{"compound": "tetragonal NbAs (niobium arsenide)", "space_group": "I4_1md", "system": "freestanding 2.95-nm-thick (001)-oriented thin film, thickness: 20 atomic layers, termination: asymmetric (Nb on top), adsorbate: F (ordered, top side only), coverage: 8.3 atoms/nm²", "method": "r²SCAN", "adsorption height of F relative to the highest film atom [Å]": 1.42, "shortest F–Nb adsorbate–substrate distance [Å]": 2.24}